First-principles data

Formula & Space group & Method & Remark & Magnetic moment [μB per atom] \\
\hline
Rb$_2$HgTe & Fm-3m, no. 225 & r2SCAN+rVV10 & - & 0.00 \\
PbYCl$_5$ & P2$_1$/c, no. 14 & r2SCAN+rVV10 & - & 0.00 \\
UIrPN & P4/nmm, no. 129 & r2SCAN & the magnetic order is undecided & 0.00 \\
LiFe4As4 & P4mm & r2SCAN & - & 0.00 \\